formula; space group; case; functional; result
NbMoAg₂Al₄; Pmm2; substitutional Au impurity at the Ag site (Au_Ag) (next to 2 Ag, 6 Al, 2 Mo and 2 Nb), 1 in 8; DFT-r2SCAN; "lattice parameter a 3.865 Å; lattice parameter b 3.933 Å; cell parameter along the c axis 8.481 Å; mean dopant-site bond length (CN = 12) 2.836 Å; per-atom volume change ΔV/V0 -0.117 %"
Sc2GaAlN4; P2/m; -; DFT-r2SCAN; "lattice parameter a 5.243 Å; lattice parameter b 3.074 Å; cell parameter along the c axis 5.329 Å"
Y5Ir2; P-1; Cu substituting for Ir, 1 in 8; DFT-r2SCAN; "lattice parameter a 6.542 Å; lattice parameter b 7.172 Å; cell parameter along the c axis 8.596 Å; mean dopant-site bond length (CN = 8) 3.008 Å; per-atom volume change ΔV/V0 0.366 %"
Ni3GaB; R-3m; -; DFT-r2SCAN; "lattice parameter a 5.341 Å; cell parameter along the c axis 6.557 Å; mass density 7.892 g/cc; mean distance to the closest neighbouring atom 2.046 Å; average distance between B and its 6 nearest neighbours 1.890 Å"
In₂Ga₃PAs₄; Cm; -; DFT-r2SCAN; "lattice parameter a 13.62 Å; lattice parameter b 4.091 Å; cell parameter along the c axis 10.04 Å"
ZrMn₆GaGe₅; P6̄m2; -; DFT-r2SCAN; "lattice parameter a 5.096 Å; cell parameter along the c axis 8.211 Å"
wurtz-stannite CZSiS; -; substitutional Au impurity at the Cu site (Au_Cu), 12.5% Au; DFT-r2SCAN; "lattice parameter a 7.325 Å; lattice parameter b 6.453 Å; cell parameter along the c axis 6.164 Å; mean dopant-site bond length (CN = 4) 2.475 Å; per-atom volume change ΔV/V0 1.654 %"
NbPd5Zn; P4/mmm; -; DFT-r2SCAN; "lattice parameter a 3.980 Å; cell parameter along the c axis 6.912 Å"
YRhAu₂; I4̄m2; -; DFT-r2SCAN; "lattice parameter a 4.203 Å; cell parameter along the c axis 8.306 Å"
Fe₂Co₂Pd; -; (101)-oriented film, about 11 Å thick (on the ordered crystal's own axes); DFT-PBEsol; "lattice parameter a 2.783 Å; lattice parameter b 15.38 Å; mean distance to the closest neighbouring atom 2.384 Å; z_max − z_min of the atomic positions 9.909 Å"
Ta6NbN7; Pm; W substituting for Ta (site 2 of 3), 1 in 12; DFT-r2SCAN; "lattice parameter a 5.080 Å; lattice parameter b 2.877 Å; cell parameter along the c axis 10.59 Å; mean dopant-site bond length (CN = 6) 2.202 Å; per-atom volume change ΔV/V0 -0.500 %"
CdSn₂ZnO₄; Pm; -; r2SCAN+D3(BJ); "lattice parameter a 4.741 Å; lattice parameter b 3.278 Å; cell parameter along the c axis 7.792 Å"
Pt₃SnSeS₇; P1; substitutional P impurity at the S site (P_S) (site 2 of 7), 1 in 28; r2SCAN+D3(BJ); "lattice parameter a 3.604 Å; lattice parameter b 6.236 Å; cell parameter along the c axis 11.16 Å; mean dopant-site bond length (CN = 3) 2.360 Å; per-atom volume change ΔV/V0 -1.691 %"
NiCr₂Te₄; I4₁/amd; substitutional Mg impurity at the Cr site (Mg_Cr), 1 in 8; DFT-PBEsol; "lattice parameter a 7.737 Å; cell parameter along the c axis 10.90 Å; mean dopant-site bond length (CN = 6) 2.856 Å; per-atom volume change ΔV/V0 1.671 %"
lithium metaantimonate; R3̄c; -; DFT-HSE06; "lattice parameter a 5.141 Å; cell parameter along the c axis 13.47 Å; mass density 5.709 g/cc; mean distance to the closest neighbouring atom 1.924 Å; shortest interatomic distance 1.912 Å"
Nb₄O₅; P4₂/nmc; substitutional Hf impurity at the Nb site (Hf_Nb), 1 in 16; DFT-r2SCAN; "lattice parameter a 6.669 Å; cell parameter along the c axis 4.854 Å; mean dopant-site bond length (CN = 5) 2.099 Å; per-atom volume change ΔV/V0 1.121 %"